With PET-MAD-S 1.6 (machine-learned potential), we obtain for In$_3$Te$_2$(11$\bar{2}$0) surface in No. 166 (film thickness 4.3 Å) a surface energy of 0.3 J m-2.
Calculations on Ba$_2$SrAu in No. 123 with r²SCAN yield a D(E) averaged from about 0.4 eV below to about 0.4 eV above E$_F$ of 0.992 states/eV per atom.
With HSEsol, we obtain for CuGa$_2$AsSe$_2$(010) surface in No. 36 (film thickness 6.8 Å) an E$_{vac}$ − E$_{VBM}$ of 5.7 eV.
With GAM, we obtain for V$_2$GaC MAX phase(11$\bar{2}$0) surface (film thickness 4.4 Å) a calculated electronic band gap of 0.0 eV.
Calculations on In$_2$AlAs$_2$Sb in No. 8 with PET-OMAD-S (machine-learned potential) yield a G$_{Hill}$ of 25.07 GPa, a Young's modulus (Voigt–Reuss–Hill average) of 64.92 GPa, a polycrystalline Poisson's ratio ν (Hill average) of 0.295, a Vickers hardness H$_V$ from an empirical formula of 3.786 GPa, a longitudinal wave velocity of the polycrystalline aggregate of 4.078 km s⁻¹ and a v$_t$ (polycrystal) of 2.200 km s⁻¹.
Calculations on the (110) surface of IrRh2Pt in P4/mmm (7.6 Å film) with GGA-PBEsol yield an E$_{vac}$ − E$_F$ of 5.5 eV.
Calculations on Ta$_4$CN$_3$(11$\bar{2}$0) surface in No. 187 (film thickness 4.4 Å) with r²SCAN+SOC yield a D(E) averaged from about 0.2 eV below to about 0.2 eV above E$_F$ of 0.861 states/eV per atom.
Calculations on Li$_2$Ga$_2$SeTe$_3$ in No. 5 with GGA-PBEsol yield an enthalpy of formation of -0.7 eV/atom.
With GGA-PBEsol, we obtain for Ni$_2$SnSb in No. 187 an elastic constant C$_{13}$ of 95.99 GPa, an elastic constant C$_{33}$ of 204.0 GPa, an elastic constant C$_{44}$ of 85.01 GPa, a polycrystalline Poisson's ratio ν (Hill average) of 0.306, a longitudinal wave velocity of the polycrystalline aggregate of 4.867 km s⁻¹ and a v$_t$ (polycrystal) of 2.571 km s⁻¹.
With HSE, we obtain for the neutral Br vacancy (site 2 of 2) in NaLi$_2$BiBr$_6$ in No. 146 (40-atom host supercell, chemical potentials taken from the elemental phases) (remark: doubtful: it includes the strain energy of another functional's geometry) a ΔE$_f$ of 2.4 eV.
Calculations on neutral antisite U on the Pd sublattice in UPdSb$_2$ in No. 129 (supercell of 32 atoms) with GGA-PBEsol yield a mean radial shift ⟨Δr⟩ of the defect's first neighbours (negative if inward) of 0.032 Å and a largest displacement of a host atom of 0.261 Å.
Calculations on CuGaSTe in Cc with MACE-MPA-0 (machine-learned potential) yield a G$_{Hill}$ of 23.60 GPa, a Young's modulus (Voigt–Reuss–Hill average) of 61.85 GPa, a polycrystalline Poisson's ratio ν (Hill average) of 0.311, a longitudinal wave velocity of the polycrystalline aggregate of 4.070 km s⁻¹, a v$_t$ (polycrystal) of 2.134 km s⁻¹ and an elastic Debye temperature θ$_D$ of 248.2 K.